cubic GaZnPtCo (space group F-43m) was studied in r²SCAN, where its formation energy equals -0.4 eV per atom.

Within r²SCAN, tetragonal Hf2Sc3Si4 (space group P4_12_12) is found to have an elastic constant (C11) of 214 GPa, an elastic constant (C12) of 82.2 GPa, an elastic constant (C13) of 65.9 GPa, an elastic constant (C33) of 216 GPa, an elastic constant (C44) of 66.5 GPa and an elastic constant (C66) of 98.9 GPa.

Within HSE06, trigonal HfPdF6 (space group P-31c) is found to have a computed band gap of 4.4 eV.

Zr5Sn (space group P-62m) was studied in r²SCAN, where its computed band gap equals 0.0 eV.

Within r²SCAN+U, monoclinic Ni3Na2F8 (space group C2/m) is found to have an effective density of valence states at 300 K of 5.9e+20 per cm³, a distance to the next valence band of its spin of 0.00 eV and a distance to the valence top of the other spin of 0.05 eV.

Within r²SCAN, tetragonal Au3IrLa2Ge4 (space group P4mm) is found to have a mean Bader basin volume (La) of 21.8 Å³, a mean Bader basin volume (Ir) of 23.1 Å³, a mean Bader basin volume (Au) of 23.2 Å³ and a mean Bader basin volume (Ge) of 16.9 Å³.

tetragonal Ga6RhLa (space group P4/mmm) was studied in r²SCAN, where its resistivity times mean free path along worst axis equals 24.0 ×10⁻¹⁶ Ω m².

Within r²SCAN+rVV10, orthorhombic La3As2Te (space group Immm) is found to have a nearest neighbours (La–As) of 3.03 Å and a nearest neighbours (La–Te) of 3.14 Å.

Within r²SCAN, Fe5Rh3 (space group Im-3m) is found to have a nearest neighbours (Fe–Fe) of 2.57 Å and a nearest neighbours (Fe–Rh) of 2.57 Å.

triclinic C17H14ClFN2O (space group P-1) was studied in r²SCAN+rVV10, where its field gradient Vzz (O) equals -14.9 ×10²¹ V/m², its field gradient's asymmetry (O) equals 0.23, its quadrupole coupling size (O) equals 9.22 MHz, its highest NQR line (O) equals 2.74 MHz, its field gradient Vzz (Cl) equals 34.1 ×10²¹ V/m² and its field gradient's asymmetry (Cl) equals 0.12.

C18H15NO2 (space group P-1) was studied in r²SCAN+rVV10, where its nearest neighbours (C–H) equals 1.08 Å, its nearest neighbours (C–O) equals 1.22 Å, its nearest neighbours (C–C) equals 1.36 Å and its nearest neighbours (C–N) equals 1.39 Å.

hexagonal Sn4Mn6LaGe2 (space group P6/mmm) was studied in r²SCAN, where its states at the Fermi level per eV per atom of its element (Ge 4p) equals 0.29.